Task: estimate the r²SCAN+rVV10 result for a gain peak (mostly the O-H stretch of weakly hydrogen-bonded OH bonded to Si) in the infrared difference spectrum (after less before, reacting groups only, field normal to the surface, 20 cm-1 line width) of the step O-H* + Ir(MeCp)(chd) → O-Ir(chd)* + MeCpH (chd = 1,3-cyclohexadiene) on low-cristobalite SiO<sub>2</sub>(101) (single-silanol coverage: 4.9 nm⁻²) (cell covering 1.6 square nanometres) (remark: such values missed their lab check in r2SCAN+rVV10; the product may have lower forms).
Answer: harmonic frequency 3793 cm-1